{"compound": "Si (silicon)", "space_group": "Fd-3m, cubic", "system": "Ge interstitial at the 90° Shockley partial dislocation, Burgers vector 1/6⟨112⟩, line along ⟨110⟩, glide plane (111), core structure: glide set, with the double-period reconstruction, one defect per 15.4 Å of line", "method": "HSE06 on r2SCAN geometries", "remark": "the same calculation in r2SCAN missed its lab check; the core shifts or is rebuilt, so it depends on the defects' spacing", "defect–dislocation binding energy at E_F = E_V + 0.09 eV, positive for attraction [eV]": 1.50, "defect–dislocation binding energy at E_F = E_V + 0.97 eV, positive for attraction [eV]": 2.31}